DFT results

ωB97M-V//r2SCAN+rVV10 gives SiMe3(OH) adsorbed on α-quartz SiO2(0001) with 9.7 geminal silanols per nm² (undissociated, 0.70 molecules/nm²) (remark: the same calculation in r2SCAN+rVV10 missed its lab check) an E_ad (negative values indicate attraction to the surface) of -0.69 eV. r2SCAN+rVV10 predicts that AlMe2(OiPr) adsorbed on fluorinated monoclinic HfO2(001), with 7.6 bridging F per nm² (coverage 0.95 per nm², intact) (remark: not checked against measurements; one of several forms of this termination; counts from the monomer, though the vapour can be largely dimers; the surface is metastable, as it has a lower form) has an E_ad (negative values indicate attraction to the surface) of -2.96 eV. ωB97M-V//r2SCAN+rVV10 gives HBr adsorption on Si(100)-2×1 with a single H on each atom of every dimer (undissociated, 0.85 molecules/nm²) (remark: not checked against measurements) an E_ad (negative values indicate attraction to the surface) of -0.19 eV. RPBE-D3//r2SCAN+rVV10 gives amorphous Al2O3 with 7.2 F per nm², with adsorbed PH3 (undissociated, 0.90 molecules/nm²) (remark: not checked against measurements; one small patch, and a learned potential made the glass; the surface is metastable, as it has a lower form) an E_ad (negative values indicate attraction to the surface) of -0.81 eV. r2SCAN+rVV10 predicts that B2H6 adsorbed on Ru(0001)-(2×2)-O with 0.25 ML O in hcp hollows (undissociated, 0.99 molecules/nm²) (remark: not checked against measurements; at best metastable, as a reacted form is lower in r2SCAN+rVV10) has an E_ad (negative values indicate attraction to the surface) of -0.87 eV.